Relaxed structures from a DFT study of Cl on C's site next to P on C's site in SiC (P63mc)

They can include metastable forms and reference structures, such as a clean host or a free molecule. Learned potentials proposed many of the starting structures, and made any amorphous part.

A periodic cell (C198ClPSi200, charge -1, net moment 1 μB), relaxed in r2SCAN:
400
Lattice="15.3893 0 0 -7.6947 13.3275 0 0 0 20.1545" pbc="T T T"
Si 6.155 0.001 0
Si 9.234 0 -0.001
Si 7.694 2.668 0
Si 6.158 5.334 -0.002
Si 4.62 7.998 -0.001
Si 7.695 7.997 0.001
Si -3.078 10.662 0
Si 0 10.662 0
Si 3.08 10.661 0
C 6.156 0.001 1.887
C 9.234 0.001 1.887
C -1.539 2.666 1.875
C 1.55 2.669 1.865
C 4.622 2.669 1.88
C 7.695 2.668 1.887
C 10.766 2.67 1.872
C 0.009 5.339 1.865
C 3.095 5.341 1.86
C 6.161 5.334 1.887
C 9.234 5.334 1.886
C 12.303 5.341 1.861
C -4.618 7.999 1.886
C -1.54 8 1.879
C 1.545 8 1.88
C 4.622 8 1.887
C 7.696 7.998 1.89
C -6.155 10.66 1.886
C -3.077 10.663 1.887
C 0.001 10.663 1.886
C 3.08 10.662 1.888
C 6.158 10.661 1.887
C -4.615 13.326 1.88
C 4.617 13.32 1.873
C 7.698 13.315 1.862
Si 0.018 1.762 2.472
Si 3.087 1.777 2.511
Si 6.156 1.778 2.517
Si 9.232 1.778 2.515
Si 12.295 1.768 2.486
Si 4.621 4.445 2.512
Si 7.697 4.444 2.519
Si 10.773 4.445 2.509
Si -1.543 4.466 2.472
Si 1.56 4.455 2.484
Si -3.077 7.113 2.51
Si 0.004 7.117 2.511
Si 3.082 7.111 2.513
Si 6.158 7.11 2.521
Si 9.235 7.109 2.52
Si -4.615 9.775 2.517
Si -1.538 9.774 2.517
Si 1.54 9.774 2.517
Si 4.619 9.775 2.52
Si 7.696 9.774 2.52
Si -6.152 12.438 2.511
Si -3.077 12.44 2.518
Si 0 12.44 2.517
Si 3.078 12.438 2.516
Si 6.158 12.439 2.511
C 0.024 1.737 4.345
C -1.56 4.484 4.345
C 3.084 1.778 4.392
C 6.158 1.777 4.41
C 9.232 1.778 4.41
C 12.291 1.766 4.364
C 4.63 4.444 4.408
C 7.698 4.444 4.415
C 10.77 4.444 4.407
C 1.595 4.475 4.35
C -3.079 7.116 4.406
C 0.003 7.116 4.391
C 3.085 7.118 4.41
C 6.158 7.11 4.417
C 9.235 7.109 4.417
C -4.615 9.775 4.411
C -1.539 9.775 4.41
C 1.54 9.777 4.409
C 4.619 9.776 4.416
C 7.696 9.775 4.417
C -6.149 12.435 4.408
C -3.077 12.439 4.412
C -0.001 12.44 4.408
C 3.077 12.438 4.411
C 6.157 12.437 4.41
Si -1.505 2.686 4.823
Si 3.08 0.01 5.03
Si 6.156 0 5.035
Si 9.231 -0.001 5.032
Si 1.515 2.702 5.002
Si 4.616 2.664 5.029
Si 7.693 2.665 5.036
Si 10.77 2.667 5.027
Si -3.085 5.341 5.018
Si 0.02 5.297 5.002
Si 3.095 5.34 5.02
Si 6.16 5.331 5.039
Si 9.233 5.331 5.042
Si -4.614 8.002 5.037
Si -1.53 7.995 5.03
Si 1.537 7.998 5.03
Si 4.618 8.001 5.041
Si 7.696 7.997 5.041
Si -6.15 10.661 5.036
Si -3.075 10.663 5.036
Si 0 10.664 5.032
Si 3.076 10.661 5.038
Si 6.155 10.662 5.043
Si -7.689 13.318 5.02
Si 4.617 13.325 5.028
Si 0.217 3.681 6.822
C 1.683 2.615 6.911
C 4.646 2.663 6.924
C 7.681 2.661 6.925
C 10.713 2.664 6.925
C 3.084 5.331 6.924
C 6.158 5.332 6.929
C 9.229 5.334 6.933
C -3.103 5.38 6.917
C 0.029 5.482 6.909
C -4.622 8.013 6.926
C -1.543 8.009 6.923
C 1.551 8.022 6.922
C 4.618 7.998 6.93
C 7.695 7.997 6.931
C -6.144 10.649 6.926
C -3.075 10.663 6.925
C -0.003 10.667 6.92
C 3.067 10.652 6.925
C 6.156 10.657 6.934
C -7.662 13.282 6.925
C -4.608 13.317 6.926
C -1.539 13.325 6.925
C 1.531 13.324 6.917
C 4.587 13.277 6.926
P 13.794 2.633 6.972
Si 1.563 0.879 7.564
Si 4.621 0.888 7.555
Si 7.691 0.885 7.56
Si 10.754 0.879 7.571
Si 3.132 3.548 7.558
Si 6.162 3.553 7.557
Si 9.19 3.551 7.574
Si -1.538 6.243 7.562
Si 4.622 6.222 7.559
Si 7.691 6.222 7.563
Si 1.564 6.267 7.559
Si 10.752 6.256 7.563
Si -3.076 8.893 7.562
Si 0.001 8.892 7.554
Si 3.078 8.891 7.564
Si 6.155 8.881 7.564
Si 9.234 8.884 7.562
Si -4.609 11.545 7.555
Si 1.533 11.549 7.559
Si 4.591 11.514 7.575
Si 7.716 11.513 7.564
Si -1.538 11.551 7.558
Si 13.849 0.622 7.66
Si 12.079 3.687 7.657
C 10.729 0.864 9.446
C -1.585 6.239 9.447
C 1.595 6.249 9.446
C -0.002 8.905 9.445
C 13.86 0.778 9.492
C 1.551 0.863 9.469
C 4.619 0.885 9.457
C 7.684 0.886 9.457
C 9.216 3.544 9.468
Cl 0.022 3.567 9.49
C 3.118 3.557 9.464
C 6.163 3.556 9.455
C 12.22 3.612 9.489
C 4.623 6.221 9.457
C 7.694 6.22 9.458
C 10.761 6.231 9.461
C -3.081 8.893 9.459
C 3.078 8.892 9.46
C 6.155 8.884 9.458
C 9.233 8.883 9.458
C -4.616 11.541 9.455
C 1.532 11.545 9.456
C 4.6 11.542 9.468
C 7.701 11.536 9.462
C -1.543 11.552 9.456
Si 12.264 0.016 10.149
Si 10.765 2.616 10.147
Si 4.655 2.657 10.089
Si 7.692 2.663 10.086
Si 3.094 5.34 10.092
Si 6.16 5.333 10.081
Si 9.228 5.322 10.083
Si 12.292 5.353 10.114
Si -4.618 8.002 10.085
Si -1.525 8.015 10.1
Si 1.528 8.021 10.103
Si 4.613 8.001 10.08
Si 7.692 7.996 10.081
Si -3.077 10.66 10.081
Si -0.002 10.666 10.08
Si 3.073 10.66 10.086
Si 6.144 10.662 10.083
Si 9.234 10.652 10.086
Si -4.593 13.3 10.089
Si -1.539 13.324 10.083
Si 1.521 13.316 10.082
Si 7.705 13.297 10.118
Si 1.761 2.544 10.175
Si 13.261 2.323 10.335
Si 0.007 5.835 10.269
C -1.52 2.67 12.043
C 1.565 2.651 11.998
C 4.623 2.661 11.977
C 7.681 2.661 11.975
C 10.713 2.676 12.022
C -3.081 5.335 11.992
C 0.006 5.334 12.034
C 3.08 5.333 11.977
C 6.156 5.329 11.97
C 9.228 5.335 11.973
C -1.558 8.013 11.989
C 1.555 8.013 11.99
C 4.619 7.996 11.97
C 7.694 7.995 11.969
C 10.769 7.997 11.974
C -6.154 10.659 11.974
C -3.081 10.664 11.972
C -0.006 10.661 11.973
C 3.067 10.656 11.975
C 6.157 10.655 11.972
C -4.611 13.319 11.978
C -1.542 13.324 11.974
C 1.53 13.324 11.978
C 4.598 13.27 12.024
C 7.697 13.318 11.993
Si 12.276 1.755 12.549
Si 0 1.773 12.614
Si 3.104 1.76 12.626
Si 6.157 1.771 12.605
Si 9.209 1.775 12.623
Si -1.538 4.438 12.616
Si 1.546 4.443 12.613
Si 4.621 4.442 12.603
Si 7.695 4.438 12.6
Si 10.755 4.44 12.617
Si -3.083 7.117 12.614
Si 0 7.139 12.593
Si 3.08 7.118 12.607
Si 6.155 7.108 12.596
Si 9.23 7.108 12.597
Si -4.616 9.772 12.602
Si -1.546 9.78 12.609
Si 1.539 9.777 12.608
Si 4.61 9.776 12.599
Si 7.693 9.77 12.597
Si -6.152 12.432 12.611
Si -3.074 12.433 12.605
Si -0.004 12.436 12.604
Si 3.065 12.42 12.621
Si 6.143 12.422 12.618
C 0.003 1.773 14.503
C 3.082 1.772 14.509
C 6.153 1.774 14.5
C 9.22 1.769 14.513
C 12.296 1.768 14.492
C -1.543 4.445 14.506
C 1.541 4.44 14.501
C 4.617 4.44 14.497
C 7.694 4.44 14.496
C 10.769 4.444 14.508
C -3.08 7.11 14.506
C -0.002 7.119 14.502
C 3.077 7.108 14.5
C 6.155 7.108 14.494
C 9.231 7.108 14.495
C -4.617 9.773 14.497
C -1.541 9.778 14.503
C 1.534 9.777 14.503
C 4.613 9.774 14.496
C 7.693 9.772 14.495
C -6.153 12.436 14.503
C -3.079 12.437 14.5
C -0.006 12.437 14.501
C 3.063 12.433 14.513
C 6.156 12.436 14.509
Si 12.302 0.003 15.116
Si 1.537 2.664 15.122
Si 4.62 2.665 15.123
Si 7.691 2.663 15.123
Si 10.771 2.657 15.116
Si 13.835 2.658 15.107
Si -0.004 5.337 15.114
Si 3.079 5.332 15.119
Si 6.157 5.331 15.116
Si 9.232 5.33 15.119
Si 12.308 5.332 15.123
Si -1.539 8 15.121
Si 1.535 8 15.12
Si 4.616 7.998 15.116
Si 7.694 7.996 15.116
Si 10.77 7.996 15.119
Si -3.079 10.661 15.121
Si -0.003 10.663 15.123
Si 3.073 10.661 15.124
Si 6.153 10.661 15.119
Si 9.233 10.658 15.118
Si -4.615 13.322 15.125
Si -1.54 13.325 15.121
Si 1.531 13.323 15.129
Si 7.694 13.324 15.122
C 6.155 0 17.01
C 1.54 2.665 17.006
C 4.618 2.666 17.008
C 7.691 2.666 17.011
C 10.768 2.665 17.009
C 13.848 2.664 17.001
C -3.08 5.332 17.01
C 0.001 5.333 17.003
C 3.08 5.332 17.005
C 6.157 5.331 17.004
C 9.23 5.332 17.006
C -1.541 7.999 17.01
C 1.54 7.999 17.008
C 4.618 7.998 17.005
C 7.694 7.996 17.006
C 10.77 7.998 17.007
C -6.156 10.66 17.006
C -3.079 10.662 17.009
C -0.001 10.663 17.012
C 3.077 10.66 17.011
C 6.155 10.659 17.007
C -7.694 13.325 17.009
C -4.616 13.326 17.01
C 1.535 13.325 17.016
C 4.614 13.324 17.009
Si 1.539 0.887 17.634
Si 4.617 0.889 17.638
Si 7.693 0.889 17.641
Si 10.771 0.888 17.636
Si 13.847 0.888 17.631
Si -0.003 3.554 17.628
Si 3.079 3.555 17.632
Si 6.156 3.556 17.637
Si 9.232 3.555 17.635
Si 12.309 3.552 17.63
Si -1.539 6.221 17.632
Si 1.54 6.221 17.631
Si 4.62 6.222 17.631
Si 7.694 6.22 17.636
Si 10.769 6.221 17.633
Si -3.08 8.885 17.637
Si 0 8.885 17.637
Si 3.079 8.885 17.637
Si 6.156 8.885 17.636
Si 9.232 8.884 17.636
Si -4.618 11.549 17.637
Si 1.538 11.549 17.641
Si 4.616 11.549 17.635
Si 7.694 11.547 17.633
Si -1.54 11.55 17.639
C 1.541 0.888 19.524
C 4.618 0.89 19.53
C 7.694 0.89 19.534
C 10.772 0.888 19.529
C 13.851 0.887 19.524
C 0.001 3.555 19.521
C 3.083 3.557 19.522
C 6.157 3.557 19.53
C 9.23 3.557 19.528
C 12.31 3.555 19.524
C -1.539 6.222 19.524
C 1.544 6.223 19.521
C 4.625 6.224 19.522
C 7.695 6.222 19.53
C 10.767 6.223 19.524
C -3.08 8.886 19.53
C 0.001 8.886 19.531
C 3.081 8.885 19.531
C 6.158 8.885 19.531
C 9.233 8.885 19.531
C -4.617 11.549 19.531
C 1.54 11.55 19.535
C 4.618 11.547 19.528
C 7.695 11.545 19.524
C -1.539 11.551 19.533
Si -1.539 2.666 20.141
Si 1.544 2.668 20.139
Si 10.769 2.668 20.143
Si 0.004 5.335 20.139
Si 3.087 5.337 20.138
Si 12.307 5.336 20.137
Si -1.539 7.998 20.149
Si 1.542 7.998 20.15
Si 4.617 13.324 20.144
Si 7.696 13.321 20.137
Si 3.078 0 20.15
Si 4.619 2.668 20.15
Si 9.233 5.333 20.152
Si -4.618 7.998 20.152
Si -6.156 10.661 20.152
Si 6.157 10.661 20.152
